According to HSE, InGaTeSe [P-6m2] has a net moment of 0.00 μB per atom.

At the HSE level, Cu4TiSe4 [I-42m] shows a net moment of 0.00 μB per atom.

According to r²SCAN, BeAl2GeN4 [I-4] has a net moment of 0.00 μB per atom.

At the r²SCAN level, YGeTe3 [R-3] shows a net moment of 0.00 μB per atom.

According to r²SCAN, Se3O4 [P3121] has a net moment of 0.00 μB per atom.

According to HSE, the gallium chromium rhodium oxide GaCr2RhO6 [R3] has a net moment of 0.00 μB per atom.

According to GGA-PBEsol, the technetium hydride Tc3H [P63/mmc] has a net moment of 0.00 μB per atom.

At the r²SCAN level, Mn5Ga2Al [I4/mmm] shows a net moment of 0.00 μB per atom.

At the r2SCAN+U level, the iron rhenium oxide FeReO5 [P4/n] shows a net moment of 0.00 μB per atom.

According to r²SCAN, the scandium mercury boride Sc7Hg4B12 [R-3m] has a net moment of 0.00 μB per atom.

According to r²SCAN, Pb8Zr6TaMoO24 [R3] (remark: the magnetic order is undecided) has a net moment of 0.07 μB per atom.

At the r2SCAN+rVV10 level, Mg3TeSe2 [Immm] shows a net moment of 0.00 μB per atom.